Computed values

## ordered Sc₀.₅Al₀.₅N (space group Pna2₁), neutral V_N defect (site 2 of 2), 32-atom supercell
DFT-r2SCAN results
mean radial displacement of the defect's first coordination shell (positive outward): 0.006 Å
max. displacement of host atoms: 0.117 Å